{"formula": "SrAlTaO5", "sg": "Cmme", "xc": "HSE", "atomic volume [Å³ per atom]": 16}